Task: estimate the PET-MAD-S 1.6 (machine-learned potential) result for AlIn2As2Sb in No. 119 (at 1.5 GPa).
Answer: V/N 27.7 Å³/atom